Simulation summary

Calculations on Si–O bond cleavage in Si(CH3)3-OSi(CH3)3 via acid hydrolysis with H3O⁺ in water (3 further explicit waters, etchant at 1 mol/L, direct path with no adduct) with LC-ωPBE-D3(BJ)/SMD//B3LYP-D4 (remark: this method missed its lab check; a structure keeps a stray imaginary mode; probably too high, as the hydronium must stay beside the bond) yield a Gibbs free energy barrier at 25 °C (largest rise from the reactants or any preceding minimum) of 88.4 kJ mol⁻¹ and a log10 of the reaction rate per bond in 1/s from the Eyring equation at 25 °C with 1 M etchant of -2.7.